Calculated properties

Au5La4Y (space group P4/mmm, No. 123)
functional: r²SCAN
interband imaginary permittivity ε″ at 0.5 eV: 44
interband imaginary permittivity ε″ at 0.75 eV: 32
interband imaginary permittivity ε″ at 1 eV: 28
interband imaginary permittivity ε″ at 1.25 eV: 19
interband imaginary permittivity ε″ at 1.5 eV: 13
interband imaginary permittivity ε″ at 2 eV: 16

C4Nb5Ti (space group C2/m, No. 12)
functional: r²SCAN
interband imaginary permittivity ε″ at 3 eV: 18
interband imaginary permittivity ε″ at 5 eV: 10

Hf4Rh5Sc (space group P4/mmm, No. 123)
functional: r²SCAN
interband imaginary permittivity ε″ at 0.5 eV: 48
interband imaginary permittivity ε″ at 0.75 eV: 21
interband imaginary permittivity ε″ at 1 eV: 9.8
interband imaginary permittivity ε″ at 1.25 eV: 9.1
interband imaginary permittivity ε″ at 1.5 eV: 10
interband imaginary permittivity ε″ at 2 eV: 6.4

YPdAg2 (space group Cmcm)
functional: r²SCAN
interband imaginary permittivity ε″ at 0.5 eV: 60
interband imaginary permittivity ε″ at 0.75 eV: 42
interband imaginary permittivity ε″ at 1 eV: 38
interband imaginary permittivity ε″ at 1.25 eV: 28
interband imaginary permittivity ε″ at 1.5 eV: 23
interband imaginary permittivity ε″ at 2 eV: 11

GeRbSnTe3 (space group Cmcm, No. 63)
functional: r2SCAN+rVV10
interband imaginary permittivity ε″ at 0.5 eV: 4.7
interband imaginary permittivity ε″ at 0.75 eV: 1.7
interband imaginary permittivity ε″ at 1 eV: 2.2
interband imaginary permittivity ε″ at 1.25 eV: 6.8
interband imaginary permittivity ε″ at 1.5 eV: 9.8
interband imaginary permittivity ε″ at 2 eV: 8.9

Al7La2Mg (space group P-4m2, No. 115)
functional: r²SCAN
interband imaginary permittivity ε″ at 0.5 eV: 59
interband imaginary permittivity ε″ at 0.75 eV: 46
interband imaginary permittivity ε″ at 1 eV: 35
interband imaginary permittivity ε″ at 1.25 eV: 30
interband imaginary permittivity ε″ at 1.5 eV: 30
interband imaginary permittivity ε″ at 2 eV: 26

Y3Ni4Zn4 (space group Immm)
functional: r²SCAN
interband imaginary permittivity ε″ at 0.5 eV: 104
interband imaginary permittivity ε″ at 0.75 eV: 70
interband imaginary permittivity ε″ at 1 eV: 46
interband imaginary permittivity ε″ at 1.25 eV: 35
interband imaginary permittivity ε″ at 1.5 eV: 29
interband imaginary permittivity ε″ at 2 eV: 21

Al4CaGa3 (space group P4/mmm, No. 123)
functional: r²SCAN
interband imaginary permittivity ε″ at 3 eV: 25
interband imaginary permittivity ε″ at 5 eV: 4.3

UTcNi2 (space group P4/mmm)
functional: r²SCAN
interband imaginary permittivity ε″ at 0.5 eV: 27
interband imaginary permittivity ε″ at 0.75 eV: 36
interband imaginary permittivity ε″ at 1 eV: 36
interband imaginary permittivity ε″ at 1.25 eV: 38
interband imaginary permittivity ε″ at 1.5 eV: 41
interband imaginary permittivity ε″ at 2 eV: 30

AlO8Pt3 (space group R-3m, No. 166)
functional: r2SCAN+rVV10
interband imaginary permittivity ε″ at 3 eV: 1.9
interband imaginary permittivity ε″ at 5 eV: 6.1

AgMg3Rh2 (space group Cmmm, No. 65)
functional: r²SCAN
interband imaginary permittivity ε″ at 0.5 eV: 39
interband imaginary permittivity ε″ at 0.75 eV: 46
interband imaginary permittivity ε″ at 1 eV: 39
interband imaginary permittivity ε″ at 1.25 eV: 31
interband imaginary permittivity ε″ at 1.5 eV: 24
interband imaginary permittivity ε″ at 2 eV: 15

Co2MnNZn (space group P4/mmm, No. 123)
functional: r²SCAN
interband imaginary permittivity ε″ at 3 eV: 13
interband imaginary permittivity ε″ at 5 eV: 9.2